First-principles data

We ran DFT (PBE) on Li₃CuMn₂S₄ (I-42m) and found that its net spin moment is 0.0 μ_B/atom.

We ran DFT (PBE) on calcium thioaluminate (I-4) and found that its net spin moment is 0.0 μ_B/atom.